compound; space group; case; theory; remark; result; expt.
Sn4TlCa; Immm; -; PET-OMat-S (machine-learned potential); doubtful: it relaxed to a cell whose proportions differ from the given one's by over 8%; "shear modulus (Hill average) 11.96 GPa; Young's modulus (Hill average) 32.51 GPa; Poisson's ratio (Hill average) 0.359; longitudinal speed of sound in a polycrystal 2.808 km/s; transverse speed of sound in a polycrystal 1.317 km/s; elastic Debye temperature 143.9 K"; -
Al2GaInBP5; Cm; -; PET-OMAD-S (machine-learned potential); -; elastic Debye temperature 453.3 K; -
RuRh2In3; I4/mmm; -; PET-MAD-S 1.6 (machine-learned potential); -; volume 16.5 Å³ per atom; -
Cu; Fm-3m; -; PBEsol; -; bulk modulus 166 GPa; bulk modulus 140 GPa (cold-drawn)
Sc4BiSe3; P2/c; -; HSE06; doubtful: it includes the strain energy of another functional's geometry; energy relative to the I4/mmm order -25.35 meV/atom; -
Sc4InC2Pb; P-6m2; -; PBEsol; -; "elastic constant C33 173.7 GPa; elastic constant C44 49.27 GPa; Poisson's ratio (Hill average) 0.236; longitudinal speed of sound in a polycrystal 5.343 km/s; transverse speed of sound in a polycrystal 3.140 km/s; elastic Debye temperature 394.1 K"; -
Zn3Hg3Se5Te; P3m1; -; PBEsol; -; formation energy -0.35 eV per atom; -
Zr3SSe3Te2; P3m1; (0001) biaxial strain, ε = +1.2%; r²SCAN+D3(BJ); -; volume 27.2 Å³ per atom; -
BiInCdTe; R3m; -; LDA; -; "elastic constant C44 14.43 GPa; Poisson's ratio (Hill average) 0.341; longitudinal speed of sound in a polycrystal 3.144 km/s; transverse speed of sound in a polycrystal 1.544 km/s; elastic Debye temperature 158.1 K"; -
H2Zn2O3; P-3m1; -; LDA; -; formation energy -1.54 eV per atom; -
Bi2CuAgO4; P-6m2; -; PBEsol; -; lowest optical phonon at the zone centre (negative if imaginary) 17.92 cm⁻¹; -
TiMnAu6; C2/m; -; r2SCAN; -; theoretical band gap 0.00 eV; -
rock-salt YN; Fm-3m; -; MS2; -; theoretical band gap 0.40 eV; band gap 1.5 eV
Ni2Pd2Pt4Fe11Mn; I4mm; -; PBEsol; -; formation energy -0.04 eV per atom; -
CoPtPdNi5; P4/mmm; +0.5% uniaxial strain along [110]; PBEsol; -; theoretical band gap 0.00 eV; -
Pb5Mg2S5Se2; Cm; ε_[010] = -2%, uniaxial; r2SCAN; -; volume 24.7 Å³ per atom; -